DFT results

tungsten mononitride (I4/mmm, No. 139), +1.2% equibiaxial strain in (001) by DFT (PBE) => a-axis length 2.868 Å, c-axis lattice parameter 12.05 Å, ρ 13.26 g cm⁻³, mean nearest-neighbour distance 2.106 Å, shortest W–X distance (X in the first shell) 2.106 Å, longest W bond length in the first coordination shell 2.106 Å [expt.: unstrained WN (hexagonal, P-6m2): density = 15940 kg/m³]
NbTaCN (Pmm2, No. 25), uniaxial strain ε = -1% along [010] by DFT (PBE) => a-axis length 3.011 Å, b 5.689 Å, c-axis lattice parameter 5.215 Å, ρ 11.15 g cm⁻³, mean nearest-neighbour distance 2.227 Å, shortest N–X distance (X in the first shell) 2.210 Å
Hf3Ni (P63/mmc), at 5 GPa by DFT (PBEsol) => a-axis length 5.830 Å, c-axis lattice parameter 4.810 Å, ρ 13.94 g cm⁻³, mean nearest-neighbour distance 2.833 Å, average distance from the Ni site to its 12 nearest neighbors 2.908 Å
AlInO3 (Cc, No. 9) by DFT (PBE) => a-axis length 9.895 Å, b 6.135 Å, c-axis lattice parameter 5.450 Å, ρ 4.073 g cm⁻³, mean nearest-neighbour distance 1.839 Å, conventional unit-cell parameter β 110.7 deg
TiZrHf2O8 (R3m, No. 160), at a pressure of 2 GPa by r2SCAN meta-GGA => a-axis length 3.546 Å, c-axis lattice parameter 34.27 Å, ρ 8.329 g cm⁻³, mean nearest-neighbour distance 2.126 Å, shortest O–X distance (X in the first shell) 2.014 Å, longest O bond length in the first coordination shell 2.489 Å
AlGa2Sb3 (P3m1, No. 156) by DFT (PBE) => a-axis length 4.384 Å, c-axis lattice parameter 21.68 Å, ρ 4.896 g cm⁻³, mean nearest-neighbour distance 2.689 Å, shortest Sb–X distance (X in the first shell) 2.688 Å, longest Sb bond length in the first coordination shell 2.708 Å
FeCuCa2O4 (P4/mmm, No. 123), +2.4% equibiaxial strain in (001) by DFT (PBEsol) => a-axis length 3.912 Å, c-axis lattice parameter 6.295 Å, ρ 4.543 g cm⁻³, mean nearest-neighbour distance 2.084 Å, shortest Ca–X distance (X in the first shell) 2.470 Å, longest Ca bond length in the first coordination shell 2.553 Å
MnGe3S2Se2 (Imm2), +3% biaxial strain in the (001) plane by DFT (PBE) => a-axis length 5.655 Å, b 5.690 Å, c-axis lattice parameter 10.89 Å, ρ 4.692 g cm⁻³, mean nearest-neighbour distance 2.601 Å, shortest Mn–X distance (X in the first shell) 2.501 Å